Compound & Case & Method & Remark & Result \\
\hline
polar orthorhombic (Pca21) ZrO2 with Fe on 18.8% of the cation sites and compensating vacancies on 4.69% of the O sites & zero pressure, single Zr26Fe6O61 SQS realization, uniform (no nucleation or domain walls) switching via Pbcm with through-plane O displacement past the cations & DFT (LDA) & not checked against measurements & transition-state energy for polarization switching, relative to the initial polar state 112.7 meV per formula unit; energy difference between the reversed and initial states at fixed dopant positions 24.0 meV per formula unit \\
dissociation step *Al(CH3)Cl → *AlCl + *CH3 on the (0001) facet of Ru & - & harmonic transition-state theory on r2SCAN+rVV10//rev-vdW-DF2 & the same calculation in rev-vdW-DF2 missed its lab check on barriers; no saddle was found on the path & 200 °C forward rate constant, log10(k/s⁻¹) 10.8; 300 °C forward rate constant, log10(k/s⁻¹) 11.2; 400 °C forward rate constant, log10(k/s⁻¹) 11.5; log₁₀(k_−1/s⁻¹), reverse step, per site with θ = 1 for each reacting adsorbate, T = 300 °C 8.3 \\